Computed values

With transition-state theory on optB88-vdW//r2SCAN+rVV10, we obtain for the reaction O-H* + MoCl5 → O-MoCl4* + HCl at a full inhibitor layer of (dimethylamino)trimethylsilane (bound by SiMe3(NMe2) + H* → SiC3H9* + C2H7N; 2.8 per nm²) on amorphous SiO2 with 4.1 OH per nm² (1.45 nm² cell, gas at 10 Pa) (remark: not checked against measurements; an unconfirmed saddle; one patch of a glass that a learned potential made; the slab has a lower form; with estimated vibrations) a base-10 logarithm of the unimolecular rate constant from the adsorbed state in s⁻¹ at 400 °C of -4.9.